Simulation summary

initially bare TiN(100), then modified (N replaced by O: 8.4 per nm²), recoil ejection of O from the surface, kick along the outward normal to the O atom, which has 5 O-Ti bonds to the surface and lies 0.18 Å below the highest atom, 0.71 nm² cell at 0 K; RPBE on r²SCAN geometries (remark: not checked against measurements); neutral O removal energy at frozen geometry 7.74 eV
clean Si(100)-p(2×2) buckled-dimer surface after addition of 10.2 F atoms per nm², recoil ejection of F from the surface, outward normal impulse on an outermost fluorine atom bound to 1 surface silicon atom, 1.18 nm² simulation cell at 0 K; r2SCAN meta-GGA (remark: this method missed its lab check on differences between elements' cohesive energies); neutral F removal energy at frozen geometry 5.73 eV
H/Si0.5Ge0.5(100)-(2×1) (1 H per dimer atom) + HF (1.6 nm⁻²), recoil ejection of SiF2 from the surface, kick along the outward normal to the group SiF2 as a whole, which has 1 Si-Si and 1 Si-Ge bonds to the surface and whose Si lies 1.45 Å below the highest atom, 1.22 nm² cell at 0 K; PBEsol on r²SCAN geometries (remark: not checked against measurements); ΔE for removal of neutral SiF2 to infinity (all atoms frozen) 3.31 eV
copper (111) (clean starting surface, added bromine coverage 1.5 nm⁻²), recoil ejection of Br from the surface, Br recoil perpendicular to and away from the surface, outermost site, 3 Br–Cu surface bonds, cell area 0.66 nm², 0 K; r²SCAN+rVV10 on r²SCAN geometries (remark: the same calculation in r2SCAN missed its lab check on differences between elements' cohesive energies); neutral Br removal energy at frozen geometry 3.40 eV
amorphous SiO2 with free OH at a surface density of 1.4 groups/nm², recoil ejection of OH from the surface, center-of-mass impulse on OH along the outward normal, with its O atom 0.11 Å below the highest atom and 1 O-Si bond to the substrate, cell area 1.45 nm², T = 0 K; PBEsol on r²SCAN geometries (remark: not checked against measurements; a learned potential made the glass); ΔE for removal of neutral OH to infinity (all atoms frozen) 6.15 eV
rearranged form of fluorinated β-Ga2O3(010), with terminal F and bridging F, recoil ejection of F from the surface, outward normal impulse on an outermost fluorine atom bound to 1 surface gallium atom, 1.37 nm² simulation cell at 0 K; r²SCAN+rVV10 on r²SCAN geometries (remark: not checked against measurements); neutral F removal energy at frozen geometry 5.21 eV
ruthenium (0001) (clean starting surface, added hydrogen coverage 1.3 nm⁻²), recoil ejection of H from the surface, H recoil perpendicular to and away from the surface, outermost site, 3 H–Ru surface bonds, cell area 0.76 nm², 0 K; r2SCAN meta-GGA (remark: this method missed its lab check on differences between elements' cohesive energies); neutral H removal energy at frozen geometry 2.99 eV
β-Si3N4(0001) with 6.0 NH2 and 6.0 NH per nm², then modified (NH2 replaced by Cl: 0.7 per nm²), recoil ejection of Cl from the surface, outward normal impulse on the chlorine atom, bound to 1 surface silicon atom and recessed 0.48 Å from the highest atom, 1.50 nm² simulation cell at 0 K; RPBE on r²SCAN geometries (remark: not checked against measurements); neutral Cl removal energy at frozen geometry 4.55 eV
clean (111) surface of silver, recoil ejection of Ag from the surface, kick along the outward normal to the Ag atom, which has 9 Ag-Ag bonds to the surface and is outermost, 0.86 nm² cell at 0 K; r2SCAN meta-GGA (remark: this method missed its lab check on differences between elements' cohesive energies); neutral Ag removal energy at frozen geometry 3.47 eV
fluorinated monoclinic HfO2(001), with 7.6 bridging F per nm², recoil ejection of F from the surface, F recoil perpendicular to and away from the surface, outermost site, 2 F–Hf surface bonds, cell area 1.06 nm², 0 K; r2SCAN meta-GGA (remark: not checked against measurements); neutral F removal energy at frozen geometry 7.33 eV
Ge(100)-(2×1), with one Cl on each dimer atom, recoil ejection of GeCl from the surface, kick along the outward normal to the group GeCl as a whole, which has 3 Ge-Ge bonds to the surface and whose Ge lies 2.03 Å below the highest atom, 1.28 nm² cell at 0 K; r²SCAN+rVV10 on r²SCAN geometries (remark: the same calculation in r2SCAN missed its lab check on differences between elements' cohesive energies); ΔE for removal of neutral GeCl to infinity (all atoms frozen) 5.09 eV